{"compound": "Hf2ZrS3Se3", "space_group": "#156", "system": "As(Se) (site 3 of 3), site fraction 1/12", "method": "PBE+D3(BJ)", "lattice constant a [Å]": 3.661, "lattice constant c [Å]": 17.64, "mean distance from the doped site to its 3 nearest neighbours [Å]": 2.703, "change in volume per atom [%]": -1.034}
{"compound": "SrSnS3", "space_group": "#62", "method": "DFT-PBEsol", "lattice constant a [Å]": 8.124, "lattice constant b [Å]": 3.871, "lattice constant c [Å]": 14.11, "density [g/cm³]": 4.528, "mean distance to the nearest neighbour [Å]": 2.630, "shortest distance between two atoms [Å]": 2.459}